Computed values

WC (tungsten carbide) (P-6m2, hexagonal), randomly distributed Cu_W substitutional defects, 2.9 defects per 100 lattice sites, i.e. 6% of the W sublattice; DFT (PBEsol); density of states at the Fermi level 0.22 states/(eV atom)
the transition state for diffusion of O into the N-terminated ε-TaN(10-11) surface, the most weakly bound atom of an adsorbed layer of 9.5 O atoms/nm² (8 per cell), with the others left on the surface, between its most stable site on the surface and that up to 2.15 Å deep; rev-vdW-DF2 (remark: the layer reconstructs the surface, and other reconstructions may be lower; the highest saddle may be that of a move along the surface; the saddle leads to a state with a displaced host atom); vibrational frequency of O in the fixed host (lower of two modes across the path) 203 cm⁻¹; vibrational frequency of O in the fixed host (higher of two modes across the path) 854 cm⁻¹